Simulation summary

r²SCAN+rVV10 run on CrCu2S4 (I-42m, #121), external pressure of 4 GPa finished: length of lattice vector a = 5.141 Å, c-axis lattice parameter = 9.314 Å, density ρ = 4.147 g/cc, mean nearest-neighbour (NN) spacing = 2.148 Å, minimum first-shell coordination distance d_min of S = 2.117 Å, maximum first-shell bond length around sulfur = 2.226 Å
GGA-PBEsol run on AlLuO6Y2 (R-3, #148) finished: C33 = 219.3 GPa, C44 = 54.16 GPa, Poisson's ratio (Voigt–Reuss–Hill average) = 0.279, polycrystalline longitudinal sound velocity = 6.084 km s⁻¹, v_t (polycrystal) = 3.369 km s⁻¹, Debye temperature Θ_D from the average sound velocity = 488.0 K